Computed values

the Sn(100)–YF3(001) interface was studied in r²SCAN+rVV10 (remark: this method failed a lab check: a work of adhesion's change between two substrates), where its work of separation equals 0.43 J/m², its adhesion energy Wad (capped at twice the metal's surface energy) equals 0.43 J/m² and its contact angle θ equals 106 degrees.

Within r²SCAN+rVV10, orthorhombic AlGaN2(100) [wurtzite (11-20)] covered by trigonal Ag2F(10-10) (remark: this method failed a lab check: work of separation) is found to have a work of separation of 2.26 J/m².

Within r²SCAN+rVV10, tetragonal CaHI(001) covered by orthorhombic GeSe(001) is found to have a work of separation of 0.14 J/m², a minimum interfacial distance of 3.53 angstrom and a dipole-induced potential shift at the interface of 0.12 eV.

cubic YIr2(111) covered by hexagonal TaB2(0001) was studied in r²SCAN+rVV10, where its work of separation equals 4.87 J/m², its minimum interfacial distance equals 2.25 angstrom and its work function of TaB2 minus that of YIr2 equals 2.82 eV.